Simulation summary

crystal, case, method, remark, result
cleavage of the Si-N bond in Si(NH₂)F₂-N(SiH₃)₂ (a Si3N4 model cluster) by aqueous F⁻, "3 additional explicit water molecules, 1 M etchant, associative mechanism", ωB97M-V/SMD//B3LYP-D4, "this method missed its lab check; probably overstates the barrier, as another protonated group would leave first; ωB97M-V's Si-N barriers are far below those from measured etch rates", Δ‡G at 25 °C (greatest increase from the reactants or any preceding local minimum) 71.6 kJ mol⁻¹; log10 of the Eyring rate constant per bond (s⁻¹) at 25 °C and 1 M etchant 0.3
gaseous HfCl(OMe), name: chloro(methoxo)hafnium, binary-encounter-Bethe (BEB) theory on Hartree-Fock orbitals with an ωB97M-V threshold, not checked against measurements; Hartree-Fock's electronic state may differ from DFT's; the spin-orbit correction may lower a closed shell slightly too much, maximum total electron-impact ionization cross section 12.2 Å²; electron energy at the peak of the ionisation cross section 69 eV
amorphous InGaZnO₄ (a-InGaZnO₄), "Zn atom (neighbours O at 1.95, 1.99, 1.99 and 2.22 Å; nearest metal Ga at 3.03 Å; 2.03 Å from the defect) at an O vacancy (charge +1; the missing O was bonded to 1 In, 1 Ga and 2 Zn; nearest metals Ga at 1.9 Å, Zn at 2.0 Å, In at 2.5 Å, Zn at 2.6 Å and Zn at 3.3 Å)", HSE06 on r2SCAN geometries, not checked against measurements; a learned potential made the glass; it may ionize in a larger cell; the isotropic part lacks core polarization; this form is never the stable one in HSE06, ⁶⁷Zn Fermi contact coupling constant 73.3 MHz; ⁶⁷Zn HFC tensor principal value of least magnitude 69.2 MHz; intermediate-magnitude principal value of the ⁶⁷Zn hyperfine tensor 69.7 MHz; ⁶⁷Zn hyperfine coupling Azz (largest-magnitude principal value) 80.9 MHz
tetragonal P42/nmc Hf₀.₅Zr₀.₅O₂ with Ca substituting 6.25% of the cation sites and charge-compensating vacancies on 3.12% of the O sites, "epitaxially strained to the (111) plane of the polar phase at -2% biaxial strain, in its own lowest-energy orientation, single Hf₁₅Zr₁₅Ca₂O₆₂ SQS", r2SCAN+rVV10, "this method missed its lab check; the tetragonal cell is distorted, and is tetragonal only on average", "mean static relative permittivity at constant strain 23.7; static κ normal to the film at fixed strain, fourfold axis about 55° off the film normal 26.4; smallest principal component of the clamped static dielectric tensor 21.4; intermediate principal clamped static permittivity ε^S 23.0; largest principal static dielectric constant at fixed strain 26.6"
"Cu (111), bare", "chlorotrimethylsilane adsorbed, slab cell with a surface area of 0.88 nm²", optB88-vdW//r2SCAN+rVV10, not checked against measurements, "energy of molecular adsorption, with negative values meaning bound -0.54 eV"
the reaction Al(acac)(CH3)2* → Al(CH3)2* + acac* on Al/Rh-terminated RhAl(110), acac: acetylacetonate, rev-vdW-DF2, "this method missed its lab check; only an estimate, as no saddle converged", "intrinsic activation energy of the surface step, from the adsorbed reactant 1.17 eV; apparent activation energy relative to the gas-phase reactant -0.36 eV"
surface-bound HCl on silicon-terminated CoSi₂(111), -, rev-vdW-DF2, -, r(Cl–H) within the adsorbate 1.31 angstrom
tetragonal P42/nmc Hf₀.₅Zr₀.₅O₂ with Nd substituting 12.5% of the cation sites and charge-compensating vacancies on 3.12% of the O sites, "0 GPa, Hf₁₄Zr₁₄Nd₄O₆₂ quasirandom supercell, single configuration", GGA-PBEsol, "not checked against measurements; the tetragonal cell is distorted, and is tetragonal only on average", tr(ε∞)/3 5.28
C interstitial at the asymmetric 22° (10 9̄ 1̄ 7)/(5 1̄1 6 7) grain boundary in hcp Ru, "MLIP stability rank 9/101 (rank 1 most stable), solute coverage 0.84 atoms/nm²", PBEsol + Landauer transport, the same calculation in r2SCAN missed its lab check on pure metals' clean boundaries; it moved off that site as it relaxed, solute-induced increase in specific grain boundary resistance 0 fΩ m²; Sharvin-corrected specific resistance 0.667 fΩ m²; mean electron reflection probability for incidence from the (10 9̄ 1̄ 7) grain 50.7 %; mean electron reflection probability for incidence from the (5 1̄1 6 7) grain 51.9 %; conductance per area from the Landauer formula 0.7691 ×10¹⁵ S/m²
CH₃C(C)CH₂ on Mo/N-terminated β-Mo₂N(001), -, r2SCAN+rVV10//rev-vdW-DF2, the same calculation in rev-vdW-DF2 missed its lab check, formation energy ΔEf with respect to gaseous CH₄ and H₂ 3.05 eV
"silver cluster containing 6 atoms, supported on molybdenum(110)", "adsorption only, no surface reaction", RPBE, the same calculation in r2SCAN+rVV10 missed its lab check, energy of the heaped or upright form less the flat-lying form 0.75 eV
reaction Ni(iPr-dad)2(g) + 2/3 Si3H8(g) → NiSi2(s) + iPr-dad(g) + CH3CHCH2(g) + CH2CCH2(g) + 2 HCN(g) + 14/3 H2(g), "iPr-dad: 1,4-diisopropyl-1,4-diazabutadiene", ωB97M(2) with measured sublimation enthalpies and rev-vdW-DF2's formation energy of the solid, the same calculation in ωB97M-V missed its lab check, heat of reaction at 298 K (ΔH) 3.71 eV